First-principles data

Calculations on the point defect Ga_{As}× in AlGaPAs in Pmm2 (cell size N_atoms = 32) with HSE06 yield a theoretical gap between filled and empty levels of 0.100 eV and a largest spin moment on one atom of 0.001 μB.